DFT results

Formula	Symmetry	System	Theory	Band gap calculated using r²SCAN+U with explicit 4f electrons [eV]
tetragonal BiEuRb	P4/nmm	U: 5, valence: 2	r²SCAN+U, with Eu²⁺ and U = 5 eV	1.10
tetragonal Ta<sub>2</sub>EuNa<sub>2</sub>O<sub>7</sub>	I4/mmm	-	r²SCAN+U, with Eu²⁺ and U = 5 eV	0.71
tetragonal Mg<sub>2</sub>EuF<sub>6</sub>	P4/mmm	-	r²SCAN+U, with Eu²⁺ and U = 5 eV	3.87
tetragonal Eu<sub>2</sub>SeF<sub>2</sub>	I4/mmm	-	r²SCAN+U, with Eu²⁺ and U = 5 eV	2.36
tetragonal EuHO	P4/nmm	U: 5, valence: 3	r²SCAN+U, with Eu³⁺ and U = 5 eV	0.53
orthorhombic Eu<sub>2</sub>PO<sub>3</sub>N	Cmc2<sub>1</sub>	-	r²SCAN+U, with Eu²⁺ and U = 5 eV	2.00
hexagonal Al<sub>3</sub>CeC<sub>3</sub>	P6<sub>3</sub>/mmc	U: 5, valence: 3	r²SCAN+U, with Ce³⁺ and U = 5 eV	0.00
trigonal Eu<sub>2</sub>PBr<sub>2</sub>	P-3m1	U: 5, valence: 2	r²SCAN+U, with Eu²⁺ and U = 5 eV	0.00
NaEuPO4	P3m1	-	r²SCAN+U, with Eu²⁺ and U = 5 eV	3.23
orthorhombic Pd<sub>6</sub>Gd<sub>3</sub>Si<sub>4</sub>	Cmmm	U: 5, valence: 3	r²SCAN+U, with Gd³⁺ and U = 5 eV	0.00
tetragonal EuS<sub>2</sub>	I4/mcm	-	r²SCAN+U, with Eu²⁺ and U = 5 eV	0.71
EuSe	Pm-3m	-	r²SCAN+U, with Eu²⁺ and U = 5 eV	0.36
orthorhombic europium fluorochloride (EuClF)	Pnma	-	r²SCAN+U, with Eu²⁺ and U = 5 eV	3.48
orthorhombic TiPrNaO<sub>4</sub>	Pmc2<sub>1</sub>	U: 5, valence: 3	r²SCAN+U, with Pr³⁺ and U = 5 eV	2.88
orthorhombic Ga<sub>2</sub>EuO<sub>4</sub>	C222<sub>1</sub>	-	r²SCAN+U, with Eu²⁺ and U = 5 eV	0.81
Eu(PF6)F	Cm	-	r²SCAN+U, with Eu²⁺ and U = 5 eV	3.28
NaEuBO3	C2/m	-	r²SCAN+U, with Eu²⁺ and U = 5 eV	2.28
cubic europium(II) sulfate (EuSO<sub>4</sub>)	F-43m	-	r²SCAN+U, with Eu²⁺ and U = 5 eV	3.48
monoclinic Gd<sub>3</sub>TlO<sub>6</sub>	C2/m	U: 5, valence: 3	r²SCAN+U, with Gd³⁺ and U = 5 eV	2.32
EuSiF6	P-31c	-	r²SCAN+U, with Eu²⁺ and U = 5 eV	4.06
EuCO3	P21/m	-	r²SCAN+U, with Eu²⁺ and U = 5 eV	2.71
EuNiCuP2	I-4m2	-	r²SCAN+U, with Eu²⁺ and U = 5 eV	0.00
Eu2HBr4	R-3m	-	r²SCAN+U, with Eu²⁺ and U = 5 eV	3.56
monoclinic EuH<sub>2</sub>S<sub>2</sub>	P2<sub>1</sub>/m	-	r²SCAN+U, with Eu²⁺ and U = 5 eV	2.40